Computed values

Task: estimate the DFT (r2SCAN) result for H1 S1 Sc1 (P-6m2).
Answer: net magnetic moment 0.0 μB per atom

Task: estimate the r²SCAN+U result for Al1 Ni4 O8 (P-1).
Answer: calculated least direct gap 0.63 eV

Task: estimate the r²SCAN+rVV10 result for cubic antiperovskite K<sub>3</sub>OBr.
Answer: density 2.59 g/cm³, energy above competing phases 3 meV/atom and cohesive energy 2.94 eV/atom

Task: estimate the hybrid DFT (HSE06) result for As1 Fe1 Ni1 O5 (C2/c).
Answer: net magnetic moment 0.0 μB per atom

Task: estimate the r²SCAN+U, with Eu²⁺ and U = 5 eV result for europium(II) carbodiimide (I4/mcm).
Answer: position of the lowest empty 4f level by r2SCAN+U 11.6 eV and position of the highest filled 4f level by r2SCAN+U 1.0 eV

Q: What does DFT (r2SCAN) give for cupric ferrite (Cm)?
A: The volume is 10 Å³ per atom.

Task: estimate the r²SCAN+rVV10 result for Au1 K3 Se2 (R-3c).
Answer: bulk modulus 21 GPa

Task: estimate the DFT (r2SCAN) result for CaBi3 (Pmma).
Answer: volume 32 Å³ per atom